{"compound": "Hf2ZrS6", "space_group": "C2/m", "method": "TPSS", "computed band gap [eV]": 0.82}